We ran ωB97M(2) with measured sublimation enthalpies and rev-vdW-DF2's formation energy of the solid on the reaction MoH2Cp2(g) + 4 SiCl4(g) + 4 H2(g) → MoSi2(s) + 2 cyclo[CH(SiCl3)CHCHCHCH](g) + 10 HCl(g) (remark: the same calculation in ωB97M-V missed its lab check) and found that its 298 K reaction enthalpy is 5.77 eV.